Computed values

With RPBE//rev-vdW-DF2, we obtain for N2H4 adsorbed on Mo(110) with an Cl precoverage of 8.9 nm⁻² (supercell area of 1.12 nm²) (remark: the same calculation in rev-vdW-DF2 missed its lab check on clean surfaces; the layer rearranges into a higher form than its reference, and a lower one may exist) an adsorption energy (negative if bound) of 0.76 eV and a change in adsorption energy from the clean surface (positive if weaker) of 1.67 eV.

Calculations on an interstitial H2O (molecular or as 2 OH) in a-In-Ga-Zn-O with In:Ga:Zn = 4:1:1 (at a site beside a void where it rests at charge 0 as two hydroxyls, with O bonded to In at 2.25 Å, In at 2.28 Å, In at 2.46 Å, and O bonded to In at 2.30 Å, In at 2.36 Å, In at 2.43 Å, In at 2.55 Å) with DD-PBE0 (remark: a learned potential made the glass; not checked against measurements, and a related check on crystals missed; one site in one model) yield an energy as two hydroxyls less that as the whole molecule of -1.12 eV.

With optB88-vdW//r2SCAN+rVV10, we obtain for dicarbonyl(cyclopentadienyl)(ethyl)ruthenium adsorbed on amorphous Ta2O5 surface with an OH density of 4.7 nm⁻² (surface cell area 1.27 nm²) (remark: not checked against measurements; one patch of a glass that a learned potential made; the slab has a lower form) a molecular adsorption energy (negative if bound) of -1.30 eV.

Calculations on an O atom (bonded to 1 In, 1 Ga and 2 Zn; 2.55 Å from the defect) at interstitial H (charge -1; as H on metal; nearest metals Zn at 1.7 Å, Zn at 1.9 Å, Zn at 2.1 Å, Ga at 2.7 Å and Zn at 2.7 Å) in amorphous InGaZnO4 with a low mass density of 5.53 g cm⁻³ with HSE06 on r2SCAN geometries (remark: such values missed their lab check; a learned potential made the glass; usually not the lowest form at this charge) yield a quadrupole coupling C_Q of ¹⁷O of -4.17 MHz.

With RPBE + a Boltzmann size-effect model, we obtain for ScCu2 (I4/mmm) (averaged over orientations, single crystal with fully diffuse surfaces) (remark: not checked against measurements; its bulk resistivity comes from a calculation that missed its lab check) a square-wire resistivity at 295 K (5 nm wide) of 41.1 μΩ cm, a square-wire resistivity at 295 K (10 nm wide) of 26.5 μΩ cm, a square-wire resistivity at 295 K (20 nm wide) of 19.1 μΩ cm and a square-wire resistivity at 295 K (50 nm wide) of 14.8 μΩ cm.

With PBE0-D3(BJ) on r2SCAN+rVV10 geometries, we obtain for the reaction Si-O + HF → Si-F + H-O of one molecule with one Si-O bond in amorphous-phase SiO2 (site selected as typical, Si–O distance 1.63 Å, first shell of 4 O for the attacked Si and 2 Si for the leaving O, Si–O–Si = 126°) (remark: the same calculation in r2SCAN+rVV10 missed its lab check on reaction energies; a learned potential made the glass) a reaction energy (from the free gas and the empty glass, negative if favourable) of 0.41 eV.

Calculations on the gas-phase reaction ZrCl3(OAc) → ZrCl3 + OAc with PBE0-D3(BJ) yield a shortest Zr-O distance to the leaving ligand in the reactant of 2.152 Å, a longest Zr-O distance to the leaving ligand in the reactant of 2.202 Å, a total Wiberg-Mayer bond order to the leaving ligand of 0.90, a Bader charge on the leaving ligand in the reactant of -0.66 e and an electronic dissociation energy to unrelaxed fragments of 549 kJ/mol.

Calculations on TiO2 in the rutile structure (stress-free, space group I212121, the ideal rutile cell's axes a ≤ b) with PBEsol (remark: the same calculation in PBEsol on the r2SCAN+rVV10 structure missed its lab check; its symmetry isn't settled) yield an optical permittivity along a of 7.29, an optical permittivity along b of 7.29 and an optical permittivity along c of 8.80.

Calculations on a neutral Pd atom interacting with a neutral Sb atom in vacuum (lowest electronic state found, relative to the separated-atom limit) with scalar-relativistic ωB97M-V (remark: not checked against measurements) yield an interaction energy (0.8 Å apart) of 653.3 eV, an interaction energy (0.9 Å apart) of 410.8 eV, an interaction energy (1 Å apart) of 265.0 eV, an interaction energy (1.1 Å apart) of 172.9 eV, an interaction energy (1.2 Å apart) of 111.5 eV and an interaction energy (1.3 Å apart) of 70.97 eV.

With r2SCAN+rVV10, we obtain for the reaction B-O + NH3 → B-NH2 + H-O of one molecule with one B-O bond in borosilicate glass (Si30B8O72 model, Si:B = 15:4) (one representative 1.36 Å B–O bond in a 125° B–O–Si linkage, with 3 O ligands on the attacked B and 1 B and 1 Si on the leaving O) (remark: this method missed its lab check on reaction energies; the glass is a bond-switching model) a reaction energy (from the free gas and the empty glass, negative if favourable) of 0.11 eV.

With RPBE//rev-vdW-DF2, we obtain for the reaction Si2H6* → SiH3SiH2* + H* on Si-terminated CoSi2(111) precovered with 6.3 CH2CHCH2 per nm² (supercell area of 1.12 nm²) (remark: the surface itself rearranges; the search may have missed a lower arrangement of the layer; the barrier may be too low, as DFT didn't follow the whole path; a lower path may have been missed; the reactant is unbound in this method, so this means little) an activation barrier from the adsorbed reactant of 2.63 eV.

With r2SCAN+rVV10, we obtain for the etch step CH3F(g) → CH3 (on 1 O) + F (on 2 Sr) (CH3F breaking its C-F bond) on (001)-oriented tetragonal SrTiO3 with a clean SrO-terminated surface (1.21 nm² supercell) a F-C distance at the transition state (a bond that the reaction breaks) of 1.87 Å and a lower bound on the transition state's imaginary frequency of 591 cm-1.